{"compound": "MgAuScS3", "space_group": "P3m1", "system": "temperature: 300", "method": "Boltzmann equation in PET-OMAD, on a structure that the potential relaxed and DFT didn't", "share of the lattice thermal conductivity that is tunnelling between modes at 300 K by the Boltzmann equation in a learned potential [%]": 7, "share of the heat-carrying phonons' scattering that is by four-phonon collisions at 300 K by the Boltzmann equation in a learned potential [%]": 13, "free path beyond which half of the heat is carried at 300 K by the Boltzmann equation in a learned potential [nm]": 10.1}
{"compound": "Y2NH2", "space_group": "P-3m1", "system": "wavelength: 633, thickness: 10", "method": "PBE, for the best-conducting or the mean polarisation", "energy of the lowest plasmon for the best-conducting or the mean polarisation [eV]": 13.12, "photon energy at which transitions between bands give an ε2 of 1 for the best-conducting or the mean polarisation [eV]": 0.89}
{"compound": "hexagonal lithium peroxide", "space_group": "P63/mmc", "system": "temperature: 300, grain: 5", "method": "Boltzmann equation in r2SCAN", "mean lattice thermal conductivity at 300 K by the Boltzmann equation in r2SCAN [W/(m K)]": 6.73, "lattice thermal conductivity in its worst direction at 300 K by the Boltzmann equation in r2SCAN [W/(m K)]": 5.65, "ratio of the best direction's lattice thermal conductivity to the worst's at 300 K by the Boltzmann equation in r2SCAN": 1.29, "mean width of the phonons, as a share of their frequency, at 300 K by the Boltzmann equation in r2SCAN [%]": 4.0, "share of the lattice thermal conductivity that is tunnelling between modes at 300 K by the Boltzmann equation in r2SCAN [%]": 8, "mean lattice thermal conductivity in grains of 5 nm at 300 K by the Boltzmann equation in r2SCAN [W/(m K)]": 3.37}
{"compound": "TeO2 (tellurium dioxide)", "space_group": "P-421m", "method": "DFT-r2SCAN", "density [g/cm³]": 5.00, "cohesive energy [eV/atom]": 3.70, "experiment": "TeO2 (P41212): density = 5.9 g/cm³, cohesive energy = 3.57 eV per atom (heats of formation)"}
{"compound": "ThHS", "space_group": "P4/nmm", "method": "phonons alone in PBEsol, at 300 K", "mean free path of electrons at 300 K [nm]": 4.6}
{"compound": "CsNaP2", "space_group": "P212121", "method": "r2SCAN+rVV10", "volume [Å³ per atom]": 29}
{"compound": "Li2NiF4 (lithium tetrafluoronickelate(II))", "space_group": "I4/mmm", "method": "r2SCAN+U", "formation energy [eV per atom]": -2.8}
{"compound": "BaAuBi", "space_group": "P-6m2", "method": "r2SCAN+rVV10", "density [g/cm³]": 9.23, "energy above competing phases [meV/atom]": 27, "cohesive energy [eV/atom]": 3.75, "states at Fermi level [per eV per atom]": 0.09}